Simulation summary

According to r²SCAN+rVV10, rhombohedral RhBa in No. 166 has a heat of formation of -0.2 eV per atom.